First-principles data

compound	space group	case	theory	remark	E_form [eV]
Mg₂PbSe₄Sn	Pmm2	neutral missing selenium atom (v_Se) (site 1 of 4), 32-atom cell, from the pure elements	r²SCAN+SOC	doubtful: it includes the strain energy of another functional's geometry	2.87
CrMo₂NPt	P4/mmm	neutral missing nitrogen atom (v_N), 30-atom cell, from the pure elements	PET-OMat-S (machine-learned potential)	-	1.22
Ga₂LaNiRh	P4/nmm	neutral missing gallium atom (v_Ga) (5-fold site), 30-atom cell, from the pure elements	MS-B86bl	doubtful: it includes the strain energy of another functional's geometry	2.86
ordered Ni₃In₀.₅Ga₀.₅	P4/mmm	neutral indium antisite on the nickel site (In_Ni) (next to 4 In and 8 Ni), 32-atom cell, from the pure elements	PBEsol	-	0.71
Ba₂InTe₄	P2₁/m	neutral missing indium atom (v_In), 28-atom cell, from the pure elements	r²SCAN	doubtful: the k-mesh, or the interpolation on it, may be too coarse	3.16
C₂Ti₃Zn	P6₃/mmc	neutral missing carbon atom (v_C), 48-atom cell, from the pure elements	PET-OMat-S (machine-learned potential)	-	2.47
Ta₈Zn	I4/mmm	neutral missing tantalum atom (v_Ta) (next to 12 Ta and 2 Zn), 27-atom cell, Zn-rich	HSE06	doubtful: it includes the strain energy of another functional's geometry	3.36
InMn₂Pd₄Sn	R-3m	neutral missing indium atom (v_In), 32-atom cell, from the pure elements	PBEsol	-	2.49